First-principles data

We ran DFT-HSE06 on Cu2O(SeO4) in C2/c and found that its sizes of the largest moments within atomic spheres (Cu) is 0.74 μB.
We ran r2SCAN+rVV10 on HgIn2Te2Se2 in P1 and found that its band centre from the valence band top (filled shells, Te 5s) is -10.73 eV, its electrons per atom (filled shells, Te 5p) is 4.4, its band centre from the valence band top (filled shells, Te 5p) is -2.12 eV, its electrons per atom (filled shells, Se 4p) is 4.6 and its band centre from the valence band top (filled shells, Se 4p) is -2.45 eV.
When BaCeAuSe2S in Cmcm is calculated with r2SCAN+rVV10, the energy above hull is 7 meV/atom, the cohesive energy is 4.95 eV/atom, the density is 6.90 g/cm³ and the formation energy with spin-orbit coupling is -1.798 eV/atom.
We ran DFT-r2SCAN on La5Sc2Mg in I4mm and found that its bulk modulus is 32 GPa.